Within PBEsol, GeNi₄Si (space group Pmn2₁) (uniaxially strained by -1% along [010]) is found to have a longest Ge bond length in the first coordination shell of 2.640 angstrom and a mean ε_trans of 0.311 %.
Within PBEsol, Ge₅N₈Si (space group Pm) (uniaxially strained by -0.75% along [001]) is found to have a longest Ge bond length in the first coordination shell of 1.870 angstrom and a mean ε_trans of 0.227 %.
GeO₆Si₂ (space group C2) ((001)-plane biaxial strain: -3%) was studied in PBEsol, where its longest Ge bond length in the first coordination shell equals 1.760 angstrom and its perpendicular strain ε_⊥ along the (001) normal equals 1.149 %.
GeMgO₃ (space group C2/m) ((001)-plane biaxial strain: -3%) was studied in PBEsol, where its longest Ge bond length in the first coordination shell equals 1.724 angstrom and its perpendicular strain ε_⊥ along the (001) normal equals 2.701 %.
GeO₈Si₂Sn (space group P1) ((001)-plane biaxial strain: -1.5%) was studied in r²SCAN, where its longest Ge bond length in the first coordination shell equals 1.754 angstrom and its perpendicular strain ε_⊥ along the (001) normal equals 0.620 %.
Within r²SCAN, Ge₃N₁₆Si₆Sn₃ (space group P1) ((010)-plane biaxial strain: -0.75%) is found to have a longest Ge bond length in the first coordination shell of 1.929 angstrom and a perpendicular strain ε_⊥ along the (010) normal of 0.616 %.
Within PBEsol, GeN₂OSi (space group P2₁) ((001)-plane biaxial strain: -2.4%) is found to have a longest Ge bond length in the first coordination shell of 1.826 angstrom and a perpendicular strain ε_⊥ along the (001) normal of 1.096 %.
Within PBE, Sn3Ge3Si4 (space group Imm2) (+0.75% biaxial strain in the (001) plane) is found to have a longest Ge bond length in the first coordination shell of 2.647 angstrom and a perpendicular strain ε_⊥ along the (001) normal of -0.623 %.
Within PBE, CGeSi₆ (space group Pm) ((001)-plane biaxial strain: -3%) is found to have a longest Ge bond length in the first coordination shell of 2.076 angstrom and a perpendicular strain ε_⊥ along the (001) normal of 1.966 %.
GeSi₃Ti₄ (space group Fmmm) (uniaxially strained by +1.2% along [001]) was studied in r²SCAN, where its longest Ge bond length in the first coordination shell equals 2.879 angstrom and its mean ε_trans equals -0.335 %.
Within r²SCAN, Ge₂HfPt (space group Pmn2₁) ((001)-plane biaxial strain: +1%) is found to have a longest Ge bond length in the first coordination shell of 2.850 angstrom and a perpendicular strain ε_⊥ along the (001) normal of -1.056 %.
Ti2GeO6 (space group C222) (+1.2% uniaxial strain along [100]) was studied in PBEsol, where its longest Ge bond length in the first coordination shell equals 1.743 angstrom and its mean ε_trans equals -0.459 %.
GeC (space group Pm) (+1% uniaxial strain along [100]) was studied in PBE, where its longest Ge bond length in the first coordination shell equals 2.231 angstrom.
Within PBEsol, Ge₃Si (space group Cm) ((001)-plane biaxial strain: -1.5%) is found to have a longest Ge bond length in the first coordination shell of 2.456 angstrom and a perpendicular strain ε_⊥ along the (001) normal of 0.968 %.
Cr₂Ge₆Ti (space group C222) was studied in PBE, where its longest Ge bond length in the first coordination shell equals 2.796 angstrom.
Within PBEsol, GeMgNa₂O₄ (space group C2/m) ((001)-plane biaxial strain: +3%) is found to have a longest Ge bond length in the first coordination shell of 2.033 angstrom and a perpendicular strain ε_⊥ along the (001) normal of -1.205 %.
Within r²SCAN, GeMo₂Si₅W (space group Cm) (uniaxially strained by -2.4% along [010]) is found to have a longest Ge bond length in the first coordination shell of 2.671 angstrom and a mean ε_trans of 0.351 %.
Within PBE, Ge₆SSe₂Te₃ (space group C2) ((001)-plane biaxial strain: +1%) is found to have a longest Ge bond length in the first coordination shell of 3.160 angstrom and a perpendicular strain ε_⊥ along the (001) normal of -0.702 %.
Within PBE, GeSi₂Sn (space group Pmm2) ((001)-plane biaxial strain: -2.4%) is found to have a longest Ge bond length in the first coordination shell of 2.612 angstrom and a perpendicular strain ε_⊥ along the (001) normal of 1.846 %.
Within r²SCAN, Pt4GeSi3 (space group Pmc21) (-1% uniaxial strain along [010]) is found to have a longest Ge bond length in the first coordination shell of 2.941 angstrom and a mean ε_trans of 0.347 %.
Within PBE, GeNi₄Si₃ (space group Pm) (uniaxially strained by +1.5% along [100]) is found to have a longest Ge bond length in the first coordination shell of 2.753 angstrom and a mean ε_trans of -0.482 %.
Within PBEsol, Sn4GeSi7 (space group Pm) (-1% biaxial strain in the (001) plane) is found to have a longest Ge bond length in the first coordination shell of 2.634 angstrom and a perpendicular strain ε_⊥ along the (001) normal of 0.448 %.
Within rVV10, α-GeSe (space group Pnma) ((100)-plane biaxial strain: -1%) is found to have a longest Ge bond length in the first coordination shell of 2.629 angstrom and a perpendicular strain ε_⊥ along the (100) normal of 0.479 %.
Within PBEsol, CoNiGeSi (space group P21) (+2% uniaxial strain along [010]) is found to have a longest Ge bond length in the first coordination shell of 2.840 angstrom and a mean ε_trans of -0.661 %.
C₇GeSi₈ (space group Pm) ((001)-plane biaxial strain: -1%) was studied in PBE, where its longest Ge bond length in the first coordination shell equals 2.254 angstrom and its perpendicular strain ε_⊥ along the (001) normal equals 0.305 %.
Within PBEsol, GeN₄SiZn₂ (space group Pc) (uniaxially strained by +2% along [001]) is found to have a longest Ge bond length in the first coordination shell of 1.867 angstrom and a mean ε_trans of -0.477 %.
Ca₂Ge₄HfMg₂Sc (space group Amm2) ((001)-plane biaxial strain: +1.6%) was studied in PBEsol, where its longest Ge bond length in the first coordination shell equals 3.066 angstrom and its perpendicular strain ε_⊥ along the (001) normal equals -0.695 %.
HfNbGe4 (space group F222) (-3% biaxial strain in the (001) plane) was studied in PBE, where its longest Ge bond length in the first coordination shell equals 3.391 angstrom and its perpendicular strain ε_⊥ along the (001) normal equals 1.597 %.
Ge₄SSe₂Te (space group Pm) ((001)-plane biaxial strain: +1%) was studied in rev-vdW-DF2, where its longest Ge bond length in the first coordination shell equals 2.626 angstrom and its perpendicular strain ε_⊥ along the (001) normal equals -0.491 %.
GeIr₂Si (space group Pmn2₁) was studied in PBEsol, where its longest Ge bond length in the first coordination shell equals 2.808 angstrom.
Si2GeN4 (space group P21/m) (-2% uniaxial strain along [010]) was studied in PBEsol, where its longest Ge bond length in the first coordination shell equals 1.850 angstrom and its mean ε_trans equals 0.392 %.
TiSi2-type Ge₂Ti (uniaxially strained by +1.5% along [010]) was studied in PBEsol, where its longest Ge bond length in the first coordination shell equals 2.915 angstrom and its mean ε_trans equals -0.124 %.